Formula  Symmetry  Functional  Net magnetic moment [μB/atom]  expt.
FeBiO<sub>3</sub>  Pm-3m, cubic  LAK  0.95  FeBiO3 (perovskite): saturation moment per atom = 0.01 μB (in a saturating field, 5 K, weak ferromagnetism of canted antiferromagnet, epitaxial film, SQUID magnetometry)